Simulation summary

| Compound | Space group | System | Theory | Remark | Result |
|---|---|---|---|---|---|
| NbMo5 | C2/m | - | TM | - | density of states within about 0.4 eV of the Fermi level 0.579 states/eV per atom |
| Sc3GeN2 | P63/mmc | As substituting for N, 1 in 12 | r2SCAN+D3(BJ)-ATM | - | density of states within about 0.4 eV of the Fermi level 0.203 states/eV per atom |
| SnMn$_{3}$ | #194 | Cd$_{Sn}$ center, substituted fraction x = 1/6 | AM05 | - | density of states within about 0.4 eV of the Fermi level 1.418 states/eV per atom; spin polarisation near the Fermi level 37.83 %; net spin moment of the cell 28.04 μB; largest spin moment on one atom 1.610 μB |
| Cu3Au-type PtMn$_{3}$ | - | Sn$_{Pt}$ center, dopant: Sn, 25% | AM05 | - | density of states within about 0.4 eV of the Fermi level 1.108 states/eV per atom; spin polarisation near the Fermi level -36.69 %; net spin moment of the cell 44.13 μB; largest spin moment on one atom 3.489 μB |
| ZnFeLa$_{2}$C | #123 | Ga$_{Zn}$ center, substituted fraction x = 1/6 | HSE06 | doubtful: the cells may be in different spin or electronic states, so their differences needn't come from the stated change | density of states within about 0.4 eV of the Fermi level 0.529 states/eV per atom; spin polarisation near the Fermi level 9.83 %; net spin moment of the cell 10.89 μB; largest spin moment on one atom 2.501 μB |
| D019 Ti3Sn | P63/mmc | Na substituting for Sn, 1 in 6 | r2SCAN+SOC | - | density of states within about 0.4 eV of the Fermi level 1.074 states/eV per atom |
| Ti3Ir2NiInAl2 | Amm2 | neutral Ni-on-Ir antisite, 27-atom cell | PBEsol | - | density of states within about 0.4 eV of the Fermi level 0.534 states/eV per atom |
| Mg2Rh5AlB2 | P4/mbm | Ni substituting for Rh (4-fold site), 10% Ni | OFR2 | - | density of states within about 0.4 eV of the Fermi level 0.286 states/eV per atom |
| beta-Hf | - | - | MN15-L | - | density of states within about 0.4 eV of the Fermi level 1.875 states/eV per atom |
| ordered LaNiGe$_{0.5}$Si$_{0.5}$ | #99 | Ge$_{Si}^{0}$ center, supercell of 24 atoms | HSE06 | - | density of states within about 0.4 eV of the Fermi level 0.523 states/eV per atom |
| Al$_{3}$Ga$_{4}$ZnCa$_{2}$ | #115 | Ag$_{Zn}$ center, substituted fraction x = 1/4 | PBEsol | - | density of states within about 0.4 eV of the Fermi level 0.227 states/eV per atom |
| Sn$_{5}$Ge$_{7}$ | #143 | B$_{Ge}$ center (next to 4 Sn), substituted fraction x = 1/21 | PBEsol | - | density of states within about 0.4 eV of the Fermi level 0.141 states/eV per atom |